DFT results

## a-SiO2 slab with 4.1 surface OH per nm², H2 adsorbed on a full inhibitor layer of methanesulfonic acid (bound by MeSO3H + OH* → CH3SO3* + H2O; 3.4 per nm²), simulation cell cross-section 1.45 nm²
r2SCAN+rVV10 results
remark: one patch of a glass that a learned potential made; the slab has a lower form
change in the cell's dipole moment on adsorption (positive if its positive end points outward): 0.01 e Å
zero-point correction to the adsorption energy: 0.06 eV
harmonic entropy of adsorption (250 °C, 1 bar): -73 J/(mol K)